1. RuO4 (C2/c), at 1.5 GPa: GW (G₀W₀@r2SCAN) calculated band gap Eg 4.50 eV
2. Al5In2P5N2 (R3m, no. 160): hybrid DFT (HSE06) calculated band gap Eg 0.00 eV
3. FeCeGe2 (Cmcm, no. 63), on the lattice of CeFeSi2: hybrid DFT (HSE06) calculated band gap Eg 0.00 eV
4. CdSnPb2Te4 (R3m, no. 160), R3m order with 10% unlike pairs: evGW0@r2SCAN calculated band gap Eg 0.26 eV